Computed values

Formula; Symmetry; Method; Plasma frequency [eV]; Rms Fermi velocity [×10⁵ m/s]; Resistivity times mean free path [×10⁻¹⁶ Ω m²]; Lowest plasma frequency [eV]; Highest plasma frequency [eV]; Resistivity times mean free path along best axis [×10⁻¹⁶ Ω m²]
CaRh2P2; I4/mmm, No. 139; r²SCAN; 2.99; 2.87; 20.4; 2.42; 3.89; 13.0